DFT results

With r2SCAN ΔSCF on r2SCAN+rVV10 geometries, we obtain for a Hf atom (in C6H21HfN3O4Ta; bonded to 3 N and O) of the adsorbed product of the step Ta-O-H* + Hf(NMe2)4 → Ta-O-Hf(NMe2)3* + HNMe2 (earlier: TaCl5 binds at O-H and loses Cl as HCl, then H2O replaces the grafted group's Cl with OH, releasing HCl (four times)) on α-cristobalite SiO2(101) surface with 4.9 single silanol groups per nm² (coverage 0.61 per nm²) (remark: not checked against measurements; the product may have lower forms; less sure for a transition metal in a compound) a core-level Hf 4f7/2 binding-energy shift (relative to Hf bonded to 4 N in gaseous Hf(NMe2)4) of 0.44 eV, an initial-state part of the Hf 4f7/2 shift (relative to Hf bonded to 4 N in gaseous Hf(NMe2)4) of 0.92 eV and a final-state (screening) part of the Hf 4f7/2 shift (relative to Hf bonded to 4 N in gaseous Hf(NMe2)4) of -0.48 eV.
Calculations on atomic O adsorbed on Mo(110) precovered with 1.8 CH2CHCH2 per nm² (1.12 nm² cell) with r2SCAN+rVV10//rev-vdW-DF2 (remark: the same calculation in rev-vdW-DF2 missed its lab check on clean surfaces) yield a formation energy (against H2O(g) and H2(g)) of -2.08 eV and a change in adsorption energy from the clean surface (positive if weaker) of -0.16 eV.
With r2SCAN+rVV10, we obtain for the band of the bend of SiH bonded to Ge and two Si (2 modes per cell) at the reacting site after the step Si2H6(g) → Si2H5* + H* (at the two atoms of one dimer (bare Si and bare Ge)) on Si(001)-2×1 surface without adsorbates (2.4 nm² cell) (remark: the product may have lower forms) a harmonic wavenumber (intensity-weighted mean) of 619 cm-1 and a harmonic wavenumber with D in place of H of 460 cm-1.
Calculations on clean beta-phase Si3N4(0001) substrate after SiH4 adsorption (coverage 0.67 per nm², reacted: split into SiH3 (on N and Si) and H (on Si), 1 Si-H bond opened) with ωB97M-V//r2SCAN+rVV10 (remark: not checked against measurements; the surface is metastable, as it has a lower form; other products may be lower) yield a reactive adsorption energy from the gas (negative if exothermic) of -3.95 eV.
With r²SCAN, we obtain for F on O's site in amorphous In-Ga oxide (In:Ga = 1:2) (at an O site originally bonded to Ga at 1.85 Å, In at 2.12 Å, In at 2.19 Å, Ga at 2.21 Å) (remark: a learned potential made the glass; not checked against measurements; one site in one model; the ion has left its site, so it's more like an interstitial near a neutral vacancy) a transition level below conduction band (+1/-1) of -0.78 eV.
With r2SCAN with HSE06 band edges, we obtain for P_{Si} in 4H-SiC (on the 2a site with 4 C neighbours at a mean 1.88 Å, with the pure elements as reservoirs) (remark: not checked against measurements) a formation energy with Fermi level in mid gap of 0.82 eV and a most stable charge with Fermi level in mid gap of 1 e.
With r2SCAN+rVV10, we obtain for the reaction aniline → C6H6N* + H* (by C-H scission) on bare Ru(0001) (1.01 nm² cell) (remark: this method missed its lab check on barriers) an activation barrier (from the adsorbed state) of 0.93 eV and a transition-state energy (relative to the separated reactants) of -2.55 eV.
With rev-vdW-DF2//r2SCAN+rVV10, we obtain for the reaction O-H* + Ti(OiPr)4 → O-Ti(OiPr)3* + iPrOH (first ligand exchange) on amorphous HfO2 with 6.7 OH per nm² (1.19 nm² cell) (remark: r2SCAN+rVV10 missed its lab check on barriers; one patch of a glass that a learned potential made) an overall barrier (largest rise from any state to a later one, desorption included) of 1.22 eV.
With rev-vdW-DF2, we obtain for Ge substituting for one Cu atom at a depth of 4.1 Å in Cu(111) (remark: this method missed its lab check on pure metals) a substitution energy (Ge taken from solid Ge, Cu returned to solid Cu) of 0.03 eV.
Calculations on a free-standing (100) film of 6 cation layers cut from antipolar orthorhombic (Pbca) ZrO2 (indexed on a 10.1 × 5.3 × 5.1 Å cell, at -1.5% biaxial strain, bare) with r2SCAN+rVV10 (remark: not checked against measurements) yield a mean bond length in cation layer 1 (counted from the surface, mean of both faces) of 2.089 Å, a mean bond length in cation layer 2 (counted from the surface, mean of both faces) of 2.136 Å and a mean bond length in cation layer 3 (counted from the surface, mean of both faces) of 2.142 Å.
Calculations on the isolated neutral As–Y diatomic system (lowest electronic state found, relative to the separate atoms) with scalar-relativistic CCSD(T) (remark: not checked against measurements) yield an interaction energy (0.4 Å apart) of 3855.4 eV, an interaction energy (0.45 Å apart) of 2758.3 eV, an interaction energy (0.5 Å apart) of 2044.6 eV, an interaction energy (0.6 Å apart) of 1113.0 eV, an interaction energy (0.7 Å apart) of 627.0 eV and an interaction energy (0.8 Å apart) of 380.3 eV.
With r²SCAN, we obtain for Ni-site P at the Σ11 symmetric tilt grain boundary with (113) boundary plane and [1-10] tilt axis in fluorite NiSi2 (substituting on the most open Ni site, one solute atom per 0.72 nm²) (remark: not checked against measurements) a segregation energy from a substitutional site in bulk NiSi2 (negative if bound) of -0.97 eV.
With ωB97X-D3(BJ), we obtain for the gas-phase reaction Zr(N(CH3)2)4 + cyclo[NHSiH2NHSiH2] → Zr(cyclo[NSiH2NHSiH2])(N(CH3)2)3 + HN(CH3)2 (second reactant: a molecular model of a silazane ring of two Si; surface modeled: silicon nitride) a Zr-N distance (new bond in the first product) of 2.07 Å, a Zr-N Mayer bond order (new bond in the first product) of 0.83, a Hirshfeld charge on the Zr in the first product of 0.69 e, a H-N distance (new bond in the second product) of 1.01 Å and a H-N Mayer bond order (new bond in the second product) of 0.98.
With HSE06, we obtain for Ti_{C} in cubic C [Fd-3m] (charge -1, spin 1/2, about D2d symmetry) a net spin on all the C atoms of 0.26 electrons and a net spin on all the Ti atoms of 0.74 electrons.
Calculations on gaseous CuCl(CNMe) (name: chloro(methyl isocyanide)copper) with PBE0-D3(BJ)//ωB97X-D3(BJ) (remark: not checked against measurements; the double hybrid and the other functionals disagree) yield a vertical ionization energy of 8.94 eV and an adiabatic ionization energy of 8.87 eV.
With HSE06, we obtain for Cl on O's site in amorphous InGaZnO4 of low density (5.53 g/cm³) (at an O site originally bonded to In at 2.14 Å, In at 2.18 Å, In at 2.25 Å, In at 2.26 Å, Fermi level at the conduction band minimum, against ½Cl2 and ½O2) (remark: a learned potential made the glass; not checked against measurements; one site in one model) a formation energy (charge +1) of 0.88 eV.